Computed values

At the revPBE level, GaAlScInO6 in R3, #146 (remark: doubtful: it includes the strain energy of another functional's geometry) shows a ΔE_mix vs. R3 InAlGa2O6 and R3 InSc2AlO6 of -2.390 meV atom⁻¹.